First-principles data

At the r2SCAN-D4//ωB97X-D3(BJ) level, the gas-phase ion-pair formation e⁻ + Ti(NH2)3(NMe2) → Ti(NH2)3⁻ + NMe2⁺ (rearranged) + e⁻ (remark: not checked against measurements; a ground state's spin is unsure) shows a thermochemical threshold energy at 0 K of 9.32 eV.

At the CCSD(T)//ωB97X-D3(BJ) level, the gas-phase dissociative ionization e⁻ + SiMe3(StBu) → SiMe3⁺ + StBu + 2 e⁻ (remark: not checked against measurements) shows a thermochemical threshold energy at 0 K of 10.13 eV.

According to ωB97M-V//ωB97X-D3(BJ), the gas-phase dissociative ionization e⁻ + Si(NMe2)(OEt) → Si(OEt) + NMe2⁺ (rearranged) + 2 e⁻ (remark: not checked against measurements) has a thermochemical threshold energy at 0 K of 9.75 eV.

At the CCSD(T)//ωB97X-D3(BJ) level, the gas-phase dissociative electron attachment e⁻ + PhPO3H2 → Ph⁻ + PO(OH)2 (parent molecule: phenylphosphonic acid) (remark: not checked against measurements) shows a thermochemical threshold energy at 0 K of 3.30 eV.

According to ωB97M-V//ωB97X-D3(BJ), the gas-phase ion-pair formation e⁻ + TiCl3(SMe) → TiCl3⁻ + SMe⁺ (rearranged) + e⁻ (remark: not checked against measurements; unsure, as CCSD(T) disagrees) has a thermochemical threshold energy at 0 K of 8.10 eV.

According to CCSD(T)//ωB97X-D3(BJ), the gas-phase dissociative ionization e⁻ + Ta(NEt)Cl3 → TaCl3 + NEt⁺ (rearranged) + 2 e⁻ (remark: not checked against measurements; a ground state's spin is unsure) has a thermochemical threshold energy at 0 K of 13.25 eV.

At the r2SCAN-D4//ωB97X-D3(BJ) level, the gas-phase dissociative ionization e⁻ + TeH(hmds) → TeH + hmds⁺ (rearranged) + 2 e⁻ (hmds: bis(trimethylsilyl)amido) (remark: not checked against measurements) shows a thermochemical threshold energy at 0 K of 7.83 eV.

At the PBE0-D3(BJ)//ωB97X-D3(BJ) level, the gas-phase ion-pair formation e⁻ + VO(OEt)3 → VO(OEt)2⁻ + OEt⁺ (rearranged) + e⁻ (remark: not checked against measurements) shows a thermochemical threshold energy at 0 K of 8.62 eV.

At the B2GP-PLYP-D3(BJ)//ωB97X-D3(BJ) level, the gas-phase dissociative ionization e⁻ + Y(OH)(OEt)2 → Y(OEt)2 + OH⁺ + 2 e⁻ (remark: not checked against measurements) shows a thermochemical threshold energy at 0 K of 18.14 eV.

According to r2SCAN-D4//ωB97X-D3(BJ), the gas-phase dissociative electron attachment e⁻ + Pt(CO)3(SMe2) → Pt(CO)3⁻ + Me2S (remark: not checked against measurements) has a thermochemical threshold energy at 0 K of -1.03 eV.

According to PBE0-D3(BJ)//ωB97X-D3(BJ), fragmentation of the vapor-phase THF complex CoCl₂(C4H8O) on electron capture into a CoCl₂⁻ ion and a THF molecule (thf: tetrahydrofuran) (remark: not checked against measurements) has a thermochemical threshold energy at 0 K of -1.44 eV.

At the CCSD(T)//ωB97X-D3(BJ) level, the gas-phase dissociative ionization e⁻ + OsCp2 → OsCp + Cp⁺ + 2 e⁻ (remark: not checked against measurements; a structure keeps a stray imaginary mode) shows a thermochemical threshold energy at 0 K of 15.07 eV.

According to r2SCAN-D4//ωB97X-D3(BJ), the gas-phase dissociative electron attachment e⁻ + Cu(nacnac)(N2) → Cu(N2) + nacnac⁻ (nacnac: N,N'-dimethyl-2,4-pentanediiminato) (remark: not checked against measurements; a ligand is only loosely held, with no true bond) has a thermochemical threshold energy at 0 K of 2.93 eV.

According to CCSD(T)//ωB97X-D3(BJ), the gas-phase ion-pair formation e⁻ + Ru(dmae) → Ru⁻ + dmae⁺ (rearranged) + e⁻ (dmae: 2-dimethylaminoethoxo) (remark: not checked against measurements; a ground state's spin is unsure; spin-contaminated; an atom's spin-orbit lowering may be too small) has a thermochemical threshold energy at 0 K of 7.00 eV.

At the B2GP-PLYP-D3(BJ)//ωB97X-D3(BJ) level, the gas-phase dissociative electron attachment e⁻ + PdMe2(PMe3) → PdMe(PMe3) + CH3⁻ (remark: not checked against measurements) shows a thermochemical threshold energy at 0 K of 2.20 eV.

According to CCSD(T)//ωB97X-D3(BJ), the gas-phase dissociative electron attachment e⁻ + Cu(NEt2) → Cu + NEt2⁻ (remark: not checked against measurements) has a thermochemical threshold energy at 0 K of 1.51 eV.

At the B2GP-PLYP-D3(BJ)//ωB97X-D3(BJ) level, the gas-phase dissociative ionization e⁻ + La(NH2)(NMe2)2 → La(NH2)(NMe2)⁺ + NMe2 + 2 e⁻ (remark: not checked against measurements) shows a thermochemical threshold energy at 0 K of 8.22 eV.

According to PBE0-D3(BJ)//ωB97X-D3(BJ), the gas-phase dissociative electron attachment e⁻ + RhCp(NCMe) → Rh(NCMe) + Cp⁻ (NCMe: acetonitrile) (remark: not checked against measurements) has a thermochemical threshold energy at 0 K of 1.73 eV.

According to ωB97M-V//ωB97X-D3(BJ), the hfac⁺ (rearranged) + PdH + 2 e⁻ dissociative-ionization channel of e⁻ + PdH(hfac) in the gas phase (hfac: hexafluoroacetylacetonato) (remark: not checked against measurements) has a thermochemical threshold energy at 0 K of 12.70 eV.

According to PBE0-D3(BJ)//ωB97X-D3(BJ), the gas-phase dissociative ionization e⁻ + SH(NMe2) → SH + NMe2⁺ (rearranged) + 2 e⁻ (remark: not checked against measurements) has a thermochemical threshold energy at 0 K of 8.32 eV.

According to CCSD(T)//ωB97X-D3(BJ), the gas-phase dissociative ionization e⁻ + V(NtBu)H3 → V(NtBu)H2 + H⁺ + 2 e⁻ (remark: not checked against measurements; some of this molecule's thresholds have a large triples correction) has a thermochemical threshold energy at 0 K of 16.12 eV.

At the B2GP-PLYP-D3(BJ)//ωB97X-D3(BJ) level, the gas-phase dissociative electron attachment e⁻ + PCl2(hmds) → PCl(hmds) + Cl⁻ (hmds: bis(trimethylsilyl)amido) (remark: not checked against measurements) shows a thermochemical threshold energy at 0 K of -0.20 eV.

At the r2SCAN-D4//ωB97X-D3(BJ) level, the gas-phase EI fragmentation AsCl₂(NiPr₂) + e⁻ → [AsCl(NiPr₂)]⁺ + Cl + 2e⁻ (remark: not checked against measurements) shows a thermochemical threshold energy at 0 K of 9.84 eV.

At the PBE0-D3(BJ)//ωB97X-D3(BJ) level, the gas-phase ion-pair formation e⁻ + Ti(NH2)(NMe2) → Ti(NH2)⁻ + NMe2⁺ (rearranged) + e⁻ (remark: not checked against measurements; a structure keeps a stray imaginary mode) shows a thermochemical threshold energy at 0 K of 8.77 eV.